Computed values

bixbyite In2O3 (Ia-3), Tc on In's site, in its lowest form at each charge by HSE (remark: the supercell may bias an open shell's anisotropy; not checked against measurements) -> change in formation energy at a hydrostatic volume change of -1.5% (charge +3, Fermi level at the valence band top) 19 meV, change in formation energy at a hydrostatic volume change of +1.5% (charge +3, Fermi level at the valence band top) -26 meV, change in formation energy at -2% biaxial strain in the (001) plane in the most favourable orientation (charge +3, Fermi level at the valence band top) 84 meV, change in formation energy at +2% biaxial strain in the (001) plane in the most favourable orientation (charge +3, Fermi level at the valence band top) -14 meV, change in formation energy at -1% strain under uniaxial stress along [110] in the most favourable orientation (charge +3, Fermi level at the valence band top) 14 meV, change in formation energy at +1% strain under uniaxial stress along [110] in the most favourable orientation (charge +3, Fermi level at the valence band top) -15 meV
sinoite (Si2N2O), O–H complex (O_N–H_i), lowest-energy configuration for each charge state by HSE (remark: not checked against measurements) -> change in formation energy at a hydrostatic volume change of -1.5% (charge 0) 56 meV, change in formation energy at a hydrostatic volume change of +1.5% (charge 0) -53 meV, change in formation energy at -2% biaxial strain in the (001) plane (charge 0) 209 meV, change in formation energy at +2% biaxial strain in the (001) plane (charge 0) -213 meV, change in formation energy at -1% strain under uniaxial stress along [100] (charge 0) 1 meV, change in formation energy at +1% strain under uniaxial stress along [100] (charge 0) -4 meV
HfZrO4 (Pc), vacancy of O next to a vacancy of Zr, an ordered alloy, in its lowest form at each charge by HSE (remark: the supercell may bias an open shell's anisotropy; not checked against measurements) -> change in formation energy at a hydrostatic volume change of -1.5% (charge -3, Fermi level at the valence band top) 123 meV, change in formation energy at a hydrostatic volume change of +1.5% (charge -3, Fermi level at the valence band top) -134 meV, change in formation energy at -2% biaxial strain in the (001) plane (charge -3, Fermi level at the valence band top) -42 meV, change in formation energy at +2% biaxial strain in the (001) plane (charge -3, Fermi level at the valence band top) -145 meV, change in formation energy at -1% strain under uniaxial stress along [100] (charge -3, Fermi level at the valence band top) -59 meV, change in formation energy at +1% strain under uniaxial stress along [100] (charge -3, Fermi level at the valence band top) 43 meV
face-centered cubic Au, substitutional Hf atom by GGA-PBEsol (remark: this method missed its lab check) -> change in formation energy at a hydrostatic volume change of -1.5% 48 meV, change in formation energy at a hydrostatic volume change of +1.5% -46 meV, change in formation energy at -2% biaxial strain in the (111) plane -7 meV, change in formation energy at +2% biaxial strain in the (111) plane -74 meV, change in formation energy at -1% strain under uniaxial stress along [100] -2 meV, change in formation energy at +1% strain under uniaxial stress along [100] -7 meV
alpha-Al2O3, Mn-for-Al substitution, lowest-energy configuration for each charge state by HSE (remark: the supercell may bias an open shell's anisotropy; not checked against measurements) -> change in formation energy at a hydrostatic volume change of -1.5% (charge 0) 98 meV, change in formation energy at a hydrostatic volume change of +1.5% (charge 0) -94 meV, change in formation energy at -2% biaxial strain in the (001) plane (charge 0) 211 meV, change in formation energy at +2% biaxial strain in the (001) plane (charge 0) -218 meV, change in formation energy at -1% strain under uniaxial stress along [100] in the most favourable orientation (charge 0) 1 meV, change in formation energy at +1% strain under uniaxial stress along [100] in the most favourable orientation (charge 0) -76 meV
beta-Si3N4, H interstitial, lowest-energy configuration for each charge state by HSE (remark: not checked against measurements) -> change in formation energy at a hydrostatic volume change of -1.5% (charge +1, Fermi level at the valence band top) 49 meV, change in formation energy at a hydrostatic volume change of +1.5% (charge +1, Fermi level at the valence band top) -50 meV, change in formation energy at -2% biaxial strain in the (001) plane (charge +1, Fermi level at the valence band top) 136 meV, change in formation energy at +2% biaxial strain in the (001) plane (charge +1, Fermi level at the valence band top) -158 meV, change in formation energy at -1% strain under uniaxial stress along [100] in the most favourable orientation (charge +1, Fermi level at the valence band top) 23 meV, change in formation energy at +1% strain under uniaxial stress along [100] in the most favourable orientation (charge +1, Fermi level at the valence band top) -20 meV
c-Si, vacancy–Cl complex (V_Si–Cl_i), lowest-energy configuration for each charge state by HSE (remark: the spin is unsure) -> change in formation energy at a hydrostatic volume change of -1.5% (charge 0) 109 meV, change in formation energy at a hydrostatic volume change of +1.5% (charge 0) -115 meV, change in formation energy at +2% biaxial strain in the (001) plane in the most favourable orientation (charge 0) -242 meV, change in formation energy at -1% strain under uniaxial stress along [110] in the most favourable orientation (charge 0) 17 meV, change in formation energy at +1% strain under uniaxial stress along [110] in the most favourable orientation (charge 0) -67 meV
diamond-cubic Ge (Fd-3m), F–F complex (F_i–F_i), lowest-energy configuration for each charge state by HSE -> change in formation energy at a hydrostatic volume change of -1.5% (charge 0) 121 meV, change in formation energy at a hydrostatic volume change of +1.5% (charge 0) -116 meV, change in formation energy at -2% biaxial strain in the (001) plane in the most favourable orientation (charge 0) 113 meV, change in formation energy at +2% biaxial strain in the (001) plane in the most favourable orientation (charge 0) -384 meV, change in formation energy at -1% strain under uniaxial stress along [110] in the most favourable orientation (charge 0) 8 meV, change in formation energy at +1% strain under uniaxial stress along [110] in the most favourable orientation (charge 0) -178 meV
zincblende GaAs, B-for-As substitution, lowest-energy configuration for each charge state by HSE -> change in formation energy at a hydrostatic volume change of -1.5% (charge 0) -128 meV, change in formation energy at a hydrostatic volume change of +1.5% (charge 0) 120 meV, change in formation energy at -2% biaxial strain in the (001) plane in the most favourable orientation (charge 0) -342 meV, change in formation energy at +2% biaxial strain in the (001) plane in the most favourable orientation (charge 0) 27 meV, change in formation energy at +1% strain under uniaxial stress along [110] in the most favourable orientation (charge 0) 7 meV
m-ZrO2, H–H complex (H_i–H_i), lowest-energy configuration for each charge state by HSE (remark: the pair may not be bound; not checked against measurements) -> change in formation energy at a hydrostatic volume change of -1.5% (charge +2, Fermi level at the valence band top) 12 meV, change in formation energy at a hydrostatic volume change of +1.5% (charge +2, Fermi level at the valence band top) -65 meV, change in formation energy at -2% biaxial strain in the (001) plane (charge +2, Fermi level at the valence band top) 84 meV, change in formation energy at +2% biaxial strain in the (001) plane (charge +2, Fermi level at the valence band top) -146 meV, change in formation energy at -1% strain under uniaxial stress along [100] (charge +2, Fermi level at the valence band top) -50 meV, change in formation energy at +1% strain under uniaxial stress along [100] (charge +2, Fermi level at the valence band top) 34 meV
hexagonal La2O3 (P-3m1), F-for-O substitution, lowest-energy configuration for each charge state by HSE (remark: not checked against measurements) -> change in formation energy at a hydrostatic volume change of -1.5% (charge +1, Fermi level at the valence band top) 32 meV, change in formation energy at a hydrostatic volume change of +1.5% (charge +1, Fermi level at the valence band top) -35 meV, change in formation energy at -2% biaxial strain in the (001) plane (charge +1, Fermi level at the valence band top) 125 meV, change in formation energy at +2% biaxial strain in the (001) plane (charge +1, Fermi level at the valence band top) -13 meV, change in formation energy at -1% strain under uniaxial stress along [100] in the most favourable orientation (charge +1, Fermi level at the valence band top) 42 meV, change in formation energy at +1% strain under uniaxial stress along [100] in the most favourable orientation (charge +1, Fermi level at the valence band top) 10 meV
HfO2 (Pca21), C on O's site next to Mg on Hf's site, in its lowest form at each charge by HSE (remark: not checked against measurements) -> change in formation energy at a hydrostatic volume change of -1.5% (charge +4, Fermi level at the valence band top) 124 meV, change in formation energy at a hydrostatic volume change of +1.5% (charge +4, Fermi level at the valence band top) -158 meV, change in formation energy at -2% biaxial strain in the (001) plane (charge +4, Fermi level at the valence band top) 349 meV, change in formation energy at +2% biaxial strain in the (001) plane (charge +4, Fermi level at the valence band top) -447 meV, change in formation energy at -1% strain under uniaxial stress along [100] (charge +4, Fermi level at the valence band top) 102 meV, change in formation energy at +1% strain under uniaxial stress along [100] (charge +4, Fermi level at the valence band top) -116 meV
BN (F-43m), B vacancy, lowest-energy configuration for each charge state by HSE (remark: not checked against measurements) -> change in formation energy at a hydrostatic volume change of -1.5% (charge -2, Fermi level at the valence band top) 93 meV, change in formation energy at a hydrostatic volume change of +1.5% (charge -2, Fermi level at the valence band top) -104 meV, change in formation energy at -2% biaxial strain in the (001) plane in the most favourable orientation (charge -2, Fermi level at the valence band top) -107 meV, change in formation energy at +2% biaxial strain in the (001) plane in the most favourable orientation (charge -2, Fermi level at the valence band top) -639 meV, change in formation energy at -1% strain under uniaxial stress along [110] in the most favourable orientation (charge -2, Fermi level at the valence band top) -102 meV, change in formation energy at +1% strain under uniaxial stress along [110] in the most favourable orientation (charge -2, Fermi level at the valence band top) -182 meV
indium gallium zinc oxide InGaZnO4 (P2/m), Li–F complex (Li_Zn–F_i), ordered cation distribution, stable (not metastable) configuration for each charge state by HSE (remark: the supercell may bias an open shell's anisotropy; not checked against measurements) -> change in formation energy at a hydrostatic volume change of -1.5% (charge -1, Fermi level at the valence band top) 106 meV, change in formation energy at a hydrostatic volume change of +1.5% (charge -1, Fermi level at the valence band top) -118 meV, change in formation energy at -2% biaxial strain in the (001) plane (charge -1, Fermi level at the valence band top) 433 meV, change in formation energy at +2% biaxial strain in the (001) plane (charge -1, Fermi level at the valence band top) -442 meV, change in formation energy at -1% strain under uniaxial stress along [100] (charge -1, Fermi level at the valence band top) 66 meV, change in formation energy at +1% strain under uniaxial stress along [100] (charge -1, Fermi level at the valence band top) -64 meV
β-SiC, B–N complex (B_Si–N_C), lowest-energy configuration for each charge state by HSE (remark: not checked against measurements) -> change in formation energy at a hydrostatic volume change of -1.5% (charge 0) -161 meV, change in formation energy at a hydrostatic volume change of +1.5% (charge 0) 150 meV, change in formation energy at -2% biaxial strain in the (001) plane in the most favourable orientation (charge 0) -298 meV, change in formation energy at +2% biaxial strain in the (001) plane in the most favourable orientation (charge 0) 252 meV, change in formation energy at -1% strain under uniaxial stress along [110] in the most favourable orientation (charge 0) -120 meV, change in formation energy at +1% strain under uniaxial stress along [110] in the most favourable orientation (charge 0) 21 meV
zincblende SiGe, Si vacancy, ordered alloy, lowest-energy configuration for each charge state by HSE (remark: the spin is unsure; not checked against measurements) -> change in formation energy at a hydrostatic volume change of -1.5% (charge 0) -158 meV, change in formation energy at a hydrostatic volume change of +1.5% (charge 0) 131 meV, change in formation energy at -2% biaxial strain in the (001) plane in the most favourable orientation (charge 0) -766 meV, change in formation energy at +2% biaxial strain in the (001) plane in the most favourable orientation (charge 0) 7 meV, change in formation energy at -1% strain under uniaxial stress along [110] in the most favourable orientation (charge 0) -168 meV, change in formation energy at +1% strain under uniaxial stress along [110] in the most favourable orientation (charge 0) 4 meV
fcc Al, substitutional Be atom by GGA-PBEsol (remark: this method missed its lab check) -> change in formation energy at a hydrostatic volume change of -1.5% -58 meV, change in formation energy at a hydrostatic volume change of +1.5% 55 meV, change in formation energy at -2% biaxial strain in the (111) plane -93 meV, change in formation energy at +2% biaxial strain in the (111) plane 74 meV, change in formation energy at -1% strain under uniaxial stress along [100] -11 meV, change in formation energy at +1% strain under uniaxial stress along [100] 11 meV
Co (Fm-3m), Fe on Co's site by RPBE (remark: this method missed its lab check) -> change in formation energy at a hydrostatic volume change of -1.5% 19 meV, change in formation energy at a hydrostatic volume change of +1.5% -19 meV, change in formation energy at -2% biaxial strain in the (111) plane 37 meV, change in formation energy at +2% biaxial strain in the (111) plane -37 meV, change in formation energy at -1% strain under uniaxial stress along [100] 3 meV, change in formation energy at +1% strain under uniaxial stress along [100] -4 meV
diamond (C), B–B complex (B_C–B_C), lowest-energy configuration for each charge state by HSE -> change in formation energy at a hydrostatic volume change of -1.5% (charge 0) 190 meV, change in formation energy at a hydrostatic volume change of +1.5% (charge 0) -190 meV, change in formation energy at -2% biaxial strain in the (001) plane in the most favourable orientation (charge 0) 386 meV, change in formation energy at +2% biaxial strain in the (001) plane in the most favourable orientation (charge 0) -491 meV, change in formation energy at -1% strain under uniaxial stress along [110] in the most favourable orientation (charge 0) 69 meV, change in formation energy at +1% strain under uniaxial stress along [110] in the most favourable orientation (charge 0) -134 meV
anatase TiO2, Ge-for-Ti substitution, lowest-energy configuration for each charge state by HSE (remark: the supercell may bias an open shell's anisotropy; not checked against measurements) -> change in formation energy at a hydrostatic volume change of -1.5% (charge +1, Fermi level at the valence band top) -7 meV, change in formation energy at -2% biaxial strain in the (001) plane (charge +1, Fermi level at the valence band top) -98 meV, change in formation energy at -1% strain under uniaxial stress along [100] in the most favourable orientation (charge +1, Fermi level at the valence band top) -36 meV
hafnon (HfSiO4), B–vacancy complex (B_Si–V_O), lowest-energy configuration for each charge state by HSE (remark: the supercell may bias an open shell's anisotropy; not checked against measurements) -> change in formation energy at a hydrostatic volume change of -1.5% (charge 0) -118 meV, change in formation energy at a hydrostatic volume change of +1.5% (charge 0) 101 meV, change in formation energy at -2% biaxial strain in the (001) plane (charge 0) -186 meV, change in formation energy at +2% biaxial strain in the (001) plane (charge 0) 76 meV, change in formation energy at -1% strain under uniaxial stress along [100] in the most favourable orientation (charge 0) -48 meV, change in formation energy at +1% strain under uniaxial stress along [100] in the most favourable orientation (charge 0) 7 meV
β-Ga2O3 (C2/m), Au on Ga's site, in its lowest form at each charge by HSE (remark: the supercell may bias an open shell's anisotropy; not checked against measurements) -> change in formation energy at a hydrostatic volume change of -1.5% (charge +1, Fermi level at the valence band top) 101 meV, change in formation energy at a hydrostatic volume change of +1.5% (charge +1, Fermi level at the valence band top) -99 meV, change in formation energy at -2% biaxial strain in the (001) plane (charge +1, Fermi level at the valence band top) 184 meV, change in formation energy at +2% biaxial strain in the (001) plane (charge +1, Fermi level at the valence band top) -96 meV, change in formation energy at -1% strain under uniaxial stress along [100] (charge +1, Fermi level at the valence band top) -12 meV, change in formation energy at +1% strain under uniaxial stress along [100] (charge +1, Fermi level at the valence band top) 14 meV
B4 ZnO, F–N complex (F_O–N_O), lowest-energy configuration for each charge state by HSE (remark: not checked against measurements) -> change in formation energy at a hydrostatic volume change of -1.5% (charge +1, Fermi level at the valence band top) 94 meV, change in formation energy at a hydrostatic volume change of +1.5% (charge +1, Fermi level at the valence band top) -94 meV, change in formation energy at -2% biaxial strain in the (001) plane (charge +1, Fermi level at the valence band top) 103 meV, change in formation energy at +2% biaxial strain in the (001) plane (charge +1, Fermi level at the valence band top) -138 meV, change in formation energy at -1% strain under uniaxial stress along [100] in the most favourable orientation (charge +1, Fermi level at the valence band top) 3 meV, change in formation energy at +1% strain under uniaxial stress along [100] in the most favourable orientation (charge +1, Fermi level at the valence band top) -19 meV
wurtzite AlN, Mg–O complex (Mg_Al–O_N), lowest-energy configuration for each charge state by HSE (remark: not checked against measurements) -> change in formation energy at a hydrostatic volume change of -1.5% (charge 0) 61 meV, change in formation energy at a hydrostatic volume change of +1.5% (charge 0) -62 meV, change in formation energy at -2% biaxial strain in the (001) plane (charge 0) 148 meV, change in formation energy at +2% biaxial strain in the (001) plane (charge 0) -179 meV, change in formation energy at -1% strain under uniaxial stress along [100] in the most favourable orientation (charge 0) 22 meV, change in formation energy at +1% strain under uniaxial stress along [100] in the most favourable orientation (charge 0) -34 meV
hexagonal close-packed Ru, substitutional S atom by GGA-PBEsol (remark: this method missed its lab check) -> change in formation energy at a hydrostatic volume change of -1.5% 23 meV, change in formation energy at a hydrostatic volume change of +1.5% -39 meV, change in formation energy at -2% biaxial strain in the (001) plane -100 meV, change in formation energy at +2% biaxial strain in the (001) plane -44 meV, change in formation energy at -1% strain under uniaxial stress along [100] -16 meV
alpha-quartz GeO2 (P3121), B-for-Ge substitution, lowest-energy configuration for each charge state by HSE (remark: the supercell may bias an open shell's anisotropy; not checked against measurements) -> change in formation energy at a hydrostatic volume change of -1.5% (charge 0) -32 meV, change in formation energy at a hydrostatic volume change of +1.5% (charge 0) 29 meV, change in formation energy at -2% biaxial strain in the (001) plane (charge 0) -58 meV, change in formation energy at +2% biaxial strain in the (001) plane (charge 0) 46 meV, change in formation energy at -1% strain under uniaxial stress along [100] in the most favourable orientation (charge 0) -30 meV, change in formation energy at +1% strain under uniaxial stress along [100] in the most favourable orientation (charge 0) -4 meV